{"compound": "Ru: the Ru(0001) surface with 3 N and 3 H added, and 1 Ru removed, structure bd7e02", "method": "PBEsol", "E − E_start [eV]": -0.09}
{"compound": "SiO2: α-quartz with 1 B and 2 N added, and 1 O and 1 Si removed, structure 57e462", "method": "r2SCAN", "E − E_start [eV]": -1.93}
{"compound": "Si: silicon with 2 N, 1 Si and 1 H added, in charge state +1, structure db4aa7", "method": "r2SCAN", "E − E_start [eV]": -1.24}
{"compound": "MoS2: monolayer MoS2 with 1 Mo, 1 N and 2 O added, and 2 S removed, structure db57da", "method": "r2SCAN", "E − E_start [eV]": -0.63}
{"compound": "GaN: GaN with 2 Ga and 1 Mg added, in charge state +2, structure c1a3cd", "method": "PBEsol", "E − E_start [eV]": -0.21}
{"compound": "GaAs: GaAs with 1 Te added and 3 As removed, in charge state −1, structure ff48ef", "method": "PBEsol", "E − E_start [eV]": -1.14}
{"compound": "HfO2: polar orthorhombic HfO2 with 4 C and 1 N added, and 3 O removed, in charge state +1, structure 6b64e2", "method": "r2SCAN", "E − E_start [eV]": -7.40}
{"compound": "In2O3: In2O3 with 1 Al, 1 N and 2 H added, and 1 In removed, in charge state −1, structure c5e08f", "method": "r2SCAN", "E − E_start [eV]": -4.45}
{"compound": "Al2O3: α-Al2O3 with 1 C, 1 Mg and 2 H added, and 2 Al removed, in charge state +2, structure 6a3a63", "method": "PBEsol", "E − E_start [eV]": -7.52}
{"compound": "BN: monolayer hexagonal BN with 1 Al and 4 C added, and 1 B removed, structure 74b442", "method": "PBEsol", "E − E_start [eV]": -0.33}
{"compound": "SiC: 4H-SiC with 2 O and 1 H added, structure 237e40", "method": "PBEsol", "E − E_start [eV]": -3.68}
{"compound": "AlN: AlN with 1 Sc and 2 H added, and 1 Al removed, in charge state +2, structure ce5af5", "method": "PBEsol", "E − E_start [eV]": 0.18}